{"compound": "trigonal PbCdSnS₃", "space_group": "P3m1, #156", "method": "PET-OMat-S (machine-learned potential)", "second-order elastic constant C44 [GPa]": 24.34, "VRH Poisson's ratio": 0.341, "polycrystalline P-wave velocity [km/s]": 3.717, "isotropic aggregate V_S [km/s]": 1.825, "Θ_D (elastic) [K]": 210.9}